{"compound": "RbScTe2", "space_group": "P6_3/mmc", "method": "DFT (r2SCAN)", "bandgap (r2SCAN, SOC not included) [eV]": 1.16}